DFT results

We ran r2SCAN+rVV10 on the reaction O-H* + O-AlH2(NEtMe2)* → (O)2AlH(NEtMe2)* + H2 (later ligand exchange; following O-H* + AlH3(NEtMe2) → O-AlH2(NEtMe2)* + H2; the grafted Al is bonded to one O and one OH of the surface) on hydroxylated α-Al2O3(0001), with 15.3 bridging OH per nm² (1.37 nm² cell) and found that its hydrogen-hydrogen distance at the transition state for the bond the reaction forms is 1.04 Å, its TS bond length of the scissile O-H bond is 1.21 Å, its TS bond length of the scissile Al-H bond is 1.84 Å and its lower bound on the imaginary frequency of the transition state is 982 cm⁻¹.